DFT results

Compound & Case & Method & Remark & Internuclear distance of the germanium-hydrogen bond [Å] & Internuclear distance of the germanium-germanium bond [Å] & Ge–Al bond length to the adsorbate [Å] \\
\hline
H-terminated Si0.5Ge0.5(100)-(2×1) (one H per dimer atom) & surface Ge atom (bonded to H and 2 Ge, and to Al of the adsorbate; 0.3 Å above the adsorbate-free surface's top heavy atom) beside reacted Al(NMe2)3 (inserted into a surface Ge-Si bond), coverage 0.82 per nm² & r²SCAN+rVV10 & one random arrangement of the alloy; other products may be lower & 1.55 & 2.45 & 2.54 \\